DFT results

Compound	Space group	Theory	Mean electron effective mass [m_e]
sodium copper palladium oxide Na₄CuPd₃O₈	C2/m	r2SCAN	5.80
tantalum selenide Ta₂Se₉	P1̄	r2SCAN+rVV10	1.40
ordered Mg₀.₂Cd₀.₈Se	I4̄	r2SCAN+rVV10	0.14
cesium sodium palladium arsenide CsNaPdAs₂	Cmcm	r2SCAN+rVV10	0.93
TlNaB₂Br₈	R3̄	r2SCAN+rVV10	1.50
thallium cadmium bromide TlCdBr₃	Pnma	r2SCAN+rVV10	0.68
PuO₅As	C2/c	r2SCAN	41.00
silver cadmium scandium bromide AgCdScBr₆	P3̄1c	r2SCAN+rVV10	2.20
zinc manganese telluride Zn₄MnTe₅	I4̄	r2SCAN+rVV10	1.20
TlSbTe₂	R3̄m	r2SCAN+rVV10	0.13
TlH₃Se	P2₁/c	r2SCAN+rVV10	0.64
Rb₂SiS₃	C2/m	r2SCAN+rVV10	0.99
NaAtO3	Pnma	r2SCAN	1.40
ZnNi9O10	P-1	r2SCAN+U	0.38
CsTlNbBr6	C2/c	r2SCAN+rVV10	6.40
Cs3ScPu2Te6	C2/m	r2SCAN+rVV10	20.00
Zr2TiNi4Sb4	I-42m	r2SCAN	0.93
Li-Ba-Bi compound LiBaBi	P6₃/mmc	r2SCAN+rVV10	0.38
MoRb₂OCl₅	I4mm	r2SCAN+U+rVV10	5.50
HfAsO₄F	C2/m	r2SCAN	1.10
KRbCl₂F₈	I4̄	r2SCAN	5.70
potassium iridium fluoride K₂IrF₆	P3̄m1	r2SCAN	44.00
sodium silver manganese chloride NaAgMn₂Cl₆	R3	r2SCAN+U	0.41
LuNb₃P₆O₂₄	R3	r2SCAN	7.00
RbKGeSe3	P-1	r2SCAN+rVV10	1.20
V(PO4)F	C2/c	r2SCAN+U	2.60
indium selenide InSe₃	P1	r2SCAN+rVV10	0.42
Cs2CdMnCl6	Fm-3m	r2SCAN+U+rVV10	0.35
potassium thallium chloride KTl₂Cl₄	C2/m	r2SCAN+rVV10	3.30
Rb2LaScSe4	P2/m	r2SCAN+rVV10	0.77
LiKSiP₂	C2/m	r2SCAN	0.32
Ac2NbVO6	R-3	r2SCAN+U	1.60